Calculated properties

Q: What does hybrid DFT (HSE06) give for FrZnVP6O18 in P1, #1?
A: The calculated band gap is 3.47 eV.

Task: estimate the r2SCAN+U+rVV10 result for CuAsF5 in C2/c, #15.
Answer: magnetic moment per atom 0.00 μ_B/atom